Computed values

[GGA-PBEsol] ordered AlP0.25Sb0.75 (R3m): calculated Eg (direct) = 0.249 eV